compound  space group  system  functional  QTAIM charge of the Pb atom with the defect in the +2 charge state [e]  QTAIM charge of the Pb atom with the defect in the 0 charge state [e]
rhombohedral BaTiO3  R3m  Pb on Ba's site  r2SCAN meta-GGA  1.90  1.43